Calculated properties

| Formula | Symmetry | System | Method | Result |
|---|---|---|---|---|
| Sc$_{3}$BO$_{6}$ | Pnma, orthorhombic | temperature: 300 | Boltzmann equation in the hybrid HSE06 | HSE06 lattice thermal conductivity κ$_{lat}$ at room temperature, averaged over x, y and z 8.06 W/m-K; κ$_{L}$ along the lowest-κ direction at room temperature (HSE06, BTE) 7.56 W/m-K; κ$_{L}$ anisotropy (max/min) at room temperature from the HSE06 phonon BTE 1.18; average phonon linewidth-to-frequency ratio at room temperature from the Boltzmann transport equation with HSE06 1.35 %; coherence fraction κ$_{C}$/κ$_{L}$ at room temperature (HSE06, BTE) 8.02 % |
| (10$\bar{1}$3)-oriented Ga$_{2}$Cu$_{3}$Sc surface | P6$_{3}$/mmc, hexagonal | - | r2SCAN | surface energy per unit area 1.4 J/m2 |
| CuNa$_{3}$O$_{2}$ | P4$_{2}$/mnm, tetragonal | - | r2SCAN, of the electrons alone, at long wavelengths | optical anisotropy Δn 0.001; real part of the refractive index 1.780 |
| (102)-oriented BiAg$_{2}$Ba$_{5}$ surface | I4/mcm, tetragonal | - | r2SCAN | surface energy per unit area 0.4 J/m2 |